Calculated properties

hexagonal zirconium monoxide (600 K) was studied in r²SCAN, where its third- to second-order force ratio F_3/F_2 in percent at classical thermal displacements equals 18, its 4ph percentage of the scattering rate of heat-carrying modes equals 5 and its percentage contribution of tunneling to thermal conductivity equals 1.
Within r²SCAN, Gd2SCl4 [C2/c] (at 300 K) is found to have a third- to second-order force ratio F_3/F_2 in percent at classical thermal displacements of 18, a 4ph percentage of the scattering rate of heat-carrying modes of 16 and a percentage contribution of tunneling to thermal conductivity of 20.